## CuZn2Al3 (space group P4/mmm)
a learned potential, on a structure that the potential relaxed and DFT didn't results
volume by a learned potential, on a structure that it relaxed and DFT didn't: 15.02 Å³ per atom
formation energy by a learned potential, on a structure that it relaxed and DFT didn't: -0.008 eV per atom
energy above rivals by a learned potential, on a structure that it relaxed and DFT didn't: 69 meV per atom

## NbZnAl4 (space group R3c)
a learned potential, on a structure that the potential relaxed and DFT didn't results
volume by a learned potential, on a structure that it relaxed and DFT didn't: 16.15 Å³ per atom
formation energy by a learned potential, on a structure that it relaxed and DFT didn't: -0.140 eV per atom
energy above rivals by a learned potential, on a structure that it relaxed and DFT didn't: 163 meV per atom

## BiNbMo4O16 (space group Pma2)
a learned potential, on a structure that the potential relaxed and DFT didn't results
volume by a learned potential, on a structure that it relaxed and DFT didn't: 13.46 Å³ per atom
formation energy by a learned potential, on a structure that it relaxed and DFT didn't: -1.963 eV per atom
energy above rivals by a learned potential, on a structure that it relaxed and DFT didn't: 71 meV per atom

## GaSb2 (space group P-3m1)
a learned potential, on a structure that the potential relaxed and DFT didn't results
volume by a learned potential, on a structure that it relaxed and DFT didn't: 25.08 Å³ per atom
formation energy by a learned potential, on a structure that it relaxed and DFT didn't: 0.037 eV per atom
energy above rivals by a learned potential, on a structure that it relaxed and DFT didn't: 183 meV per atom

## RbLiAlF5 (space group C2/c)
a learned potential, on a structure that the potential relaxed and DFT didn't results
volume by a learned potential, on a structure that it relaxed and DFT didn't: 12.92 Å³ per atom
formation energy by a learned potential, on a structure that it relaxed and DFT didn't: -3.564 eV per atom
energy above rivals by a learned potential, on a structure that it relaxed and DFT didn't: 21 meV per atom

## AgRh2Ir3As6Se6 (space group P3)
a learned potential, on a structure that the potential relaxed and DFT didn't results
volume by a learned potential, on a structure that it relaxed and DFT didn't: 17.86 Å³ per atom
formation energy by a learned potential, on a structure that it relaxed and DFT didn't: -0.487 eV per atom
energy above rivals by a learned potential, on a structure that it relaxed and DFT didn't: 89 meV per atom

## KBeSb (space group P63/mmc)
a learned potential, on a structure that the potential relaxed and DFT didn't results
volume by a learned potential, on a structure that it relaxed and DFT didn't: 26.94 Å³ per atom
formation energy by a learned potential, on a structure that it relaxed and DFT didn't: -0.342 eV per atom
energy above rivals by a learned potential, on a structure that it relaxed and DFT didn't: -9 meV per atom

## CaLuO3 (space group P2/m)
a learned potential, on a structure that the potential relaxed and DFT didn't results
volume by a learned potential, on a structure that it relaxed and DFT didn't: 16.19 Å³ per atom
formation energy by a learned potential, on a structure that it relaxed and DFT didn't: -3.167 eV per atom
energy above rivals by a learned potential, on a structure that it relaxed and DFT didn't: 172 meV per atom

## Hf2TiNbTe2 (space group P4mm)
a learned potential, on a structure that the potential relaxed and DFT didn't results
volume by a learned potential, on a structure that it relaxed and DFT didn't: 22.74 Å³ per atom
formation energy by a learned potential, on a structure that it relaxed and DFT didn't: -0.542 eV per atom
energy above rivals by a learned potential, on a structure that it relaxed and DFT didn't: 58 meV per atom

## LiCa4Mg7P7S (space group P3m1)
a learned potential, on a structure that the potential relaxed and DFT didn't results
volume by a learned potential, on a structure that it relaxed and DFT didn't: 20.94 Å³ per atom
formation energy by a learned potential, on a structure that it relaxed and DFT didn't: -1.213 eV per atom
energy above rivals by a learned potential, on a structure that it relaxed and DFT didn't: 12 meV per atom

## PdCuGe (space group P-62m)
a learned potential, on a structure that the potential relaxed and DFT didn't results
volume by a learned potential, on a structure that it relaxed and DFT didn't: 13.66 Å³ per atom
formation energy by a learned potential, on a structure that it relaxed and DFT didn't: -0.292 eV per atom
energy above rivals by a learned potential, on a structure that it relaxed and DFT didn't: 43 meV per atom

## Rb4CaP (space group P4/nmm)
a learned potential, on a structure that the potential relaxed and DFT didn't results
volume by a learned potential, on a structure that it relaxed and DFT didn't: 57.00 Å³ per atom
formation energy by a learned potential, on a structure that it relaxed and DFT didn't: -0.416 eV per atom
energy above rivals by a learned potential, on a structure that it relaxed and DFT didn't: 38 meV per atom

## Mg2Te (space group Fm-3m)
a learned potential, on a structure that the potential relaxed and DFT didn't results
volume by a learned potential, on a structure that it relaxed and DFT didn't: 29.71 Å³ per atom
formation energy by a learned potential, on a structure that it relaxed and DFT didn't: -0.105 eV per atom
energy above rivals by a learned potential, on a structure that it relaxed and DFT didn't: 608 meV per atom

## ZnSn2Cl6 (space group C2/c)
a learned potential, on a structure that the potential relaxed and DFT didn't results
volume by a learned potential, on a structure that it relaxed and DFT didn't: 26.66 Å³ per atom
formation energy by a learned potential, on a structure that it relaxed and DFT didn't: -1.242 eV per atom
energy above rivals by a learned potential, on a structure that it relaxed and DFT didn't: 15 meV per atom

## aluminum phosphide (space group P42/mnm)
a learned potential, on a structure that the potential relaxed and DFT didn't results
volume by a learned potential, on a structure that it relaxed and DFT didn't: 21.21 Å³ per atom
formation energy by a learned potential, on a structure that it relaxed and DFT didn't: -0.685 eV per atom
energy above rivals by a learned potential, on a structure that it relaxed and DFT didn't: 79 meV per atom
measured: AlP (cubic, F-43m): formation enthalpy = -164.4 kJ/mol (298 K)

## LiB5N4 (space group Cmmm)
a learned potential, on a structure that the potential relaxed and DFT didn't results
volume by a learned potential, on a structure that it relaxed and DFT didn't: 9.20 Å³ per atom
formation energy by a learned potential, on a structure that it relaxed and DFT didn't: -0.940 eV per atom
energy above rivals by a learned potential, on a structure that it relaxed and DFT didn't: 170 meV per atom

## BeMnF4 (space group Cmcm)
a learned potential, on a structure that the potential relaxed and DFT didn't results
volume by a learned potential, on a structure that it relaxed and DFT didn't: 11.75 Å³ per atom
formation energy by a learned potential, on a structure that it relaxed and DFT didn't: -3.257 eV per atom
energy above rivals by a learned potential, on a structure that it relaxed and DFT didn't: 22 meV per atom

## Sc12N5S6 (space group P-31m)
a learned potential, on a structure that the potential relaxed and DFT didn't results
volume by a learned potential, on a structure that it relaxed and DFT didn't: 14.88 Å³ per atom
formation energy by a learned potential, on a structure that it relaxed and DFT didn't: -1.970 eV per atom
energy above rivals by a learned potential, on a structure that it relaxed and DFT didn't: 48 meV per atom

## Y2PbN (space group P4/nmm)
a learned potential, on a structure that the potential relaxed and DFT didn't results
volume by a learned potential, on a structure that it relaxed and DFT didn't: 22.66 Å³ per atom
formation energy by a learned potential, on a structure that it relaxed and DFT didn't: -1.199 eV per atom
energy above rivals by a learned potential, on a structure that it relaxed and DFT didn't: 108 meV per atom

## Pd3TeO6 (space group R-3m)
a learned potential, on a structure that the potential relaxed and DFT didn't results
volume by a learned potential, on a structure that it relaxed and DFT didn't: 13.53 Å³ per atom
formation energy by a learned potential, on a structure that it relaxed and DFT didn't: -0.674 eV per atom
energy above rivals by a learned potential, on a structure that it relaxed and DFT didn't: 78 meV per atom

## SrCa4Ir (space group C2/c)
a learned potential, on a structure that the potential relaxed and DFT didn't results
volume by a learned potential, on a structure that it relaxed and DFT didn't: 38.42 Å³ per atom
formation energy by a learned potential, on a structure that it relaxed and DFT didn't: -0.045 eV per atom
energy above rivals by a learned potential, on a structure that it relaxed and DFT didn't: 101 meV per atom

## Sr2LuTaS6 (space group P21/c)
a learned potential, on a structure that the potential relaxed and DFT didn't results
volume by a learned potential, on a structure that it relaxed and DFT didn't: 22.21 Å³ per atom
formation energy by a learned potential, on a structure that it relaxed and DFT didn't: -1.962 eV per atom
energy above rivals by a learned potential, on a structure that it relaxed and DFT didn't: 24 meV per atom

## Nd2Cu3Zn3Ge3 (space group P-62m)
a learned potential, on a structure that the potential relaxed and DFT didn't results
volume by a learned potential, on a structure that it relaxed and DFT didn't: 17.63 Å³ per atom
formation energy by a learned potential, on a structure that it relaxed and DFT didn't: -0.428 eV per atom
energy above rivals by a learned potential, on a structure that it relaxed and DFT didn't: 76 meV per atom

## LaTa3O6 (space group Immm)
a learned potential, on a structure that the potential relaxed and DFT didn't results
volume by a learned potential, on a structure that it relaxed and DFT didn't: 12.53 Å³ per atom
formation energy by a learned potential, on a structure that it relaxed and DFT didn't: -2.904 eV per atom
energy above rivals by a learned potential, on a structure that it relaxed and DFT didn't: 113 meV per atom